- Al4N3P (space group Pm, monoclinic), neutral N on the P site (N_P), under +1.5% of biaxial strain in the (001) plane (on the ordered crystal's own axes), 32-atom cell: PBE average outward movement of the atoms coordinating the defect site -0.308 angstrom, largest displacement of a host atom 0.364 angstrom
- Sc2InN3 (space group Immm), (010) surface, 9.1 Å film: PBEsol mean NN distance 2.214 angstrom, film thickness (nucleus to nucleus) 6.864 angstrom, minimum nearest-neighbour distance 2.161 angstrom